First-principles data

Q: What does G0W0@ωB97X-D3(BJ)//ωB97X-D3(BJ) give for gaseous Ti(NHtBu)(OMe)3 (name: (tert-butylamido)trimethoxotitanium) (remark: not checked against measurements)?
A: The binding energy of occupied level 19, counted from the highest, with levels of like energy grouped is 18.1 eV, the binding energy of occupied level 20, counted from the highest, with levels of like energy grouped is 21.7 eV, the binding energy of occupied level 21, counted from the highest, with levels of like energy grouped is 22.3 eV, the binding energy of occupied level 22, counted from the highest, with levels of like energy grouped is 23.7 eV, the binding energy of occupied level 23, counted from the highest, with levels of like energy grouped is 26.9 eV and the binding energy of occupied level 24, counted from the highest, with levels of like energy grouped is 29.8 eV.

Q: What does r²SCAN+rVV10 give for the polar Pca2₁ phase of Hf0.5Zr0.5O2 with 6.25 cat.% Tb and compensating vacancies on 1.56% of O sites (stress-free, one quasi-random Hf15Zr15Tb2O63 cell, uniform polarization reversal through the tetragonal structure)?
A: The mean anion shift relative to the cation sublattice is 0.535 Å and the anion effective charge Z_eff averaged over its displacement is -1.96 e.

Q: What does LAK on r²SCAN geometries give for an O atom (neighbours In at 2.07 Å (which has 4 O), In at 2.16 Å (5 O), In at 2.20 Å (5 O), In at 2.30 Å (4 O); 2.46 Å from the defect) at an O vacancy holding two H (charge 0; as two H on metals; the missing O was bonded to 3 In; nearest metals In at 1.9 Å, In at 2.1 Å, In at 2.3 Å, In at 3.1 Å and Ga at 3.4 Å) in amorphous In-Ga-Zn oxide (In:Ga:Zn = 2:1:1) (remark: such values missed their lab check; a learned potential made the glass)?
A: The ¹⁷O quadrupole coupling constant (C_Q) is -1.51 MHz and the ηQ is 0.86.

Task: estimate the HSE06 result for K at an interstitial site (K_i) in wurtzite InN (remark: a lower state may be missing; this method missed its lab check).
Answer: most positive stable charge state 1 e and lowest stable defect charge state 0.00 e

Task: estimate the HISS result for the P–vacancy complex (P_Si–V_Si) in alpha-quartz SiO2 (net spin 2 μB at charge +1 and 1 μB at charge 0).
Answer: mass-weighted displacement ΔQ between charge states +1 and 0 8.38 amu^½ Å and ΔR_max between charge states +1 and 0 1.20 Å

Q: What does LDA give for polar orthorhombic HfO2 (space group Pca2_1) with 3.12% of the cations replaced by Al and 3.12% by P (stress-free, one quasi-random Hf30AlPO64 cell) (remark: a more distorted form of the stress-free polar phase is lower)?
A: The average clamped static dielectric constant is 21.8, the static dielectric constant along the long a axis at fixed strain is 19.0, the static dielectric constant along b at fixed strain is 23.5 and the ε33^S (static, polar axis c) is 23.0.

Task: estimate the r2SCAN result for the Si–O complex (Si_Al–O_i) in sapphire (Al2O3) (charge -3, C1 symmetry, further mode above the host's phonon bands: the only one, largest on an O with 4 Al as neighbours) (remark: may depend on the cell's size and k-points).
Answer: harmonic vibrational wavenumber 912 1/cm

Task: estimate the PBEsol on HSE06 geometries result for the Sr–W complex (Sr_Hf–W_Hf) in monoclinic HfO2 (space group P21/c) (charge -2, spin 1, about C1 symmetry, nucleus: Hf with 7 O at 2.04 to 2.24 Å, 3.53 Å from the atom with the most spin).
Answer: atomic spin population (Voronoi partitioning) 0.006 electrons

Task: estimate the r2SCAN result for the Sn–C complex (Sn_C–C_i) in C (space group Fd-3m) (charge +1, Cs symmetry, local vibrational mode: the 4th highest of 4 found about its light atoms, mostly of atoms other than the defect's C) (remark: the defect has a further local mode, which wasn't calculated).
Answer: harmonic vibrational wavenumber 1399 1/cm and harmonic frequency with ¹³C substituted for ¹²C at the defect C atom 1398 1/cm

Q: What does HSE06 give for the Ga–vacancy complex (Ga_Hf–V_O) in ordered Hf0.5Zr0.5O2 (space group Pc) (on the O site with 2 Hf + 1 Zr neighbours at a mean 2.11 Å, net spin 0 μB at charge +1 and 1 μB at charge 0, in a metastable form at charge +1) (remark: one charge is never the lowest (negative U); such energies were too low in their lab check)?
A: The vertical transition energy for radiative electron capture, initial charge state +1 is 0.35 eV and the vertical electron photoionization energy of the defect in charge state 0 is 2.97 eV.

Q: What does HSE06 on r²SCAN+rVV10 geometries give for tetragonal P42/nmc HfO2 with Ho substituting 18.8% of the cation sites and charge-compensating vacancies on 4.69% of the O sites (stress-free, one quasi-random Hf26Ho6O61 cell) (remark: not checked against measurements; the polar phase is strongly distorted; the tetragonal cell is distorted, and is tetragonal only on average; nearer to cubic than to tetragonal; 4f levels left out)?
A: The highest occupied energy level vs. that of the polar Pca2_1 polymorph, aligned on the anions is 0.06 eV and the ΔE_CBM vs polar Pca21 phase (anion alignment) is 0.38 eV.

Q: What does rev-vdW-DF2 give for the reaction Ni(tmeda)Cl2* + Al(C2H5)2* → Ni(tmeda)Cl* + Al(C2H5)2Cl* on Al-terminated NiAl(100) (tmeda: tetramethylethylenediamine) (remark: further bonds break past the saddle)?
A: The Ni-Cl bond length in the transition state (breaking bond) is 3.90 Å, the TS Cl···Al distance (bond formation) is 3.13 Å, the rigid-slab imaginary frequency at the first-order saddle point, given as a positive number is 45 1/cm, the net atomic Bader charges summed over the adsorbate in the transition state is -3.22 e and the zero-point vibrational energy correction to the forward reaction barrier is 0.00 eV.

Task: estimate the HSE06 ΔSCF on r²SCAN geometries result for the Cl–Li complex (Cl_O–Li_Ga) in monoclinic Ga2O3 (charge -1, on the Ga site with 4 O at 1.84 to 1.87 Å and the O site with 3 Ga at 1.84 to 1.94 Å, atom: Cl with 1 Li at 2.28 Å, 2 Ga at 2.32 Å and 5 O at 2.90 to 2.95 Å, part of the defect) (remark: such values missed their lab check, which had only other elements).
Answer: Cl 2p XPS chemical shift vs. Cl on the O site (q = +1) -1.40 eV

Q: What does ωB97M-V//ωB97X-D3(BJ) give for the gas-phase reaction of RhCl(PF3)2 with CH3CH(CH3)OH to form Rh(CH3CH(CH3)O)(PF3)2 by proton transfer and HCl elimination (remark: this method missed its lab check on transition metals' reaction enthalpies)?
A: The reaction enthalpy ΔHr (298 K) is 75.8 kJ mol⁻¹, the Gibbs free energy of reaction at 100 °C and 1 bar is 91.6 kJ mol⁻¹, the Gibbs free energy of reaction at 200 °C and 1 bar is 96.3 kJ mol⁻¹, the Gibbs free energy of reaction at 300 °C and 1 bar is 100.9 kJ mol⁻¹ and the Gibbs free energy of reaction at 400 °C and 1 bar is 105.4 kJ mol⁻¹.

Q: What does PBEsol on r²SCAN geometries give for the recoil ejection of F from the surface of H/Si0.5Ge0.5(100)-(2×1) (1 H per dimer atom) + HF (3.3 nm⁻²) (kick along the outward normal to the F atom, which has 1 F-Si bond to the surface and is outermost, 1.22 nm² cell at 0 K) (remark: not checked against measurements)?
A: The E_removal (neutral F to infinite separation, unrelaxed) is 7.00 eV.

Task: estimate the ωB97M-V/C-PCM//B3LYP-D4 result for the aqueous conversion of CH3C(O)OOH + SiF3(Si(GeH3)(SiH3)2) into CH3COOH + SiF3(OSi(GeH3)(SiH3)2) (undissociated molecules at 1 mol/L in pure water, no explicit solvent) (remark: checked against only a few measurements).
Answer: Gibbs free energy change for the reaction at 25 °C -502.6 kJ mol⁻¹

Task: estimate the rev-vdW-DF2 result for Al(C2H5)3_ad on the CoAl(110) facet terminated by both Al and Co and already bearing CH2CHCH2 at a surface density of 2.2 nm⁻² (0.91 nm² cell) (remark: an adsorbed state may be short-lived).
Answer: closest Al(ads)–Co(surf) contact 2.71 Å, shortest bond between an Al atom of the adsorbate and an Al atom of the surface 3.12 Å, max. Al-C bond length (adsorbate) 2.06 Å, length of the longest C-C bond within the adsorbed species 1.54 Å and length of the C–H bond in the adsorbed state 1.14 Å

Q: What does CCSD(T)//ωB97X-D3(BJ) give for the gas-phase dissociative ionization e⁻ + Mo(MeCp)(CO) → Mo(MeCp)⁺ + CO + 2 e⁻ (remark: not checked against measurements; some of this molecule's thresholds have a large triples correction; a ground state's spin is unsure)?
A: The 0 K thermochemical threshold energy is 7.94 eV.

Task: estimate the r²SCAN+rVV10 result for a ferroelectric Pca2_1 ZrO2(001) film sandwiched between Ti-terminated TiN(111) electrodes under short-circuit conditions (8 cation planes thick, rock-salt TiN strained to fit the film, abrupt single-domain model, polarization counted from cubic fluorite, with 1/2 N added for each outermost cation at its top interface, polarized toward the top interface) (remark: not checked against measurements; includes any change in the interface's reconstruction).
Answer: excess-N formation energy E_f relative to the stoichiometric interface (μN from N2 at 0 K, uncorrected) -4.14 eV per N added

Q: What does HSE06 give for the Ca–Ca complex (Ca_Al–Ca_Al) in wurtzite AlN (charge +1, spin 3/2, about C1 symmetry, nucleus: Ca with 5 N at 2.17 to 2.89 Å, part of the defect, 2.22 Å from the atom with the most spin) (remark: the ground state is unsure)?
A: The ⁴³Ca quadrupolar coupling constant CQ is -3.18 MHz, the quadrupolar asymmetry parameter ηQ is 0.84, the atomic spin population (Voronoi partitioning) is 0.084 electrons, the s-projected spin magnetization within the atom's PAW sphere is 0.011 electrons, the PAW-sphere p spin population of the atom is 0.020 electrons and the integrated d spin density inside the atomic PAW sphere is 0.059 electrons.

Q: What does PBEsol give for an uncharged 180° domain wall in an SnS-type monolayer of SiS (started between two rows, two walls per 6 cells) (remark: not checked against measurements; the wall may be at a saddle, and functionals differ widely)?
A: The DW energy EDW (negative if the striped state is preferred) is 196.05 meV/Å and the peak polar displacement between the walls normalised to that of the uniformly polarised layer is 0.99.

Task: estimate the PBEsol on HSE06 geometries result for a Ge dangling bond (backed by two O and one Ge) with added F (charge 0; 1.7 Å into the amorphous GeO2 from the interface; nearest its centre are F at 0.9 Å, Ge at 0.9 Å and O at 2.1 Å) in a stack of GeO2/Ge(001) (model 2) (remark: atoms' shifts narrowly missed their lab check; one small model of the interface).
Answer: defect-induced initial-state O 1s binding-energy shift for one atom 3.7 Å from the defect center (higher-valued of 2 site types at that distance) -0.08 eV, defect-induced initial-state Ge 2p binding-energy shift for one atom 3.7 Å from the defect center (lower-valued of 2 site types at that distance) -0.07 eV, defect-induced initial-state Ge 2p binding-energy shift for one atom 3.7 Å from the defect center (higher-valued of 2 site types at that distance) 0.07 eV, defect-induced initial-state O 1s core-level shift for one atom 3.8 Å from the defect center 0.06 eV and defect-induced initial-state O 1s core-level shift for one atom 4.0 Å from the defect center -0.08 eV

Task: estimate the RPBE//rev-vdW-DF2 result for N(CH3)2-precovered Mo(110) (4.5 N(CH3)2 per nm²) with adsorbed H2O2 (1.12 nm² cell) (remark: the same calculation in rev-vdW-DF2 missed its lab check on clean surfaces).
Answer: adsorption energy, with more negative values meaning stronger binding 0.24 eV

Q: What does DD-PBE0 on r²SCAN geometries give for an additional rhodium atom in the amorphous Zr2Al2O7 matrix (charge -1, Fermi level at mid-gap, mean over cells' lowest sites) (remark: not checked against measurements; a learned potential made the glass)?
A: The solution energy with a gas-phase Rh atom as reference is -0.74 eV.